DFT results

At the Stillinger-Weber (force field) level, Zn8Cd2S8TeSe [Pm] (ε_[100] = -1.5%, uniaxial) shows a ΔE vs. the undeformed cell of 1.547 meV per atom and a σ (uniaxial, tension positive) of -1.477 GPa.

According to SCAN, AlInZn3O6 [R3m] (7.5 GPa) (remark: doubtful: so small a gap may close between the k-points) has a calculated electronic band gap of 0.1 eV.

According to GGA-PBEsol, Ta3N5 [Imm2] (-3% biaxial strain in the (001) plane) has an electron effective mass m* of 0.99 m_0.

According to GGA-PBE, WTi3Si4 [Pmmm] (remark: without LO-TO splitting) has a highest optical phonon frequency at Γ of 407 cm^-1.

At the PBE+U level, Al2EuS4 [Cccm] shows a cell parameter a of 5.965 Å, a lattice parameter b of 10.55 Å and a cell parameter along the c axis of 10.59 Å.

At the MACE-MPA-0 (machine-learned potential) level, Cu3MnNi4 [I4/mmm] (biaxially strained by +1% in the (001) plane) shows an average volume per atom of 12 Å³ per atom.

According to PET-MAD-S 1.6+D3(BJ) (machine-learned potential), Bi3SbTe6 [R3m] has an enthalpy of formation of -0.3 eV/atom.

According to r2SCAN meta-GGA, Sr2HfRuO6 [C2/m] (+4.5% biaxial strain in the (001) plane) has a calculated electronic band gap of 0.0 eV.